Simulation summary

SiO$_{2}$ layer on Si(110), Si dangling bond (backed by three Si, a centre of the Pb family) with added OH near the interface, 0.8 Å into the Si from interface 2 by HISS (remark: one site in one model; shallow levels aren't counted; a lower structure may be missing) => stable charge state throughout the Si band gap 0.00 e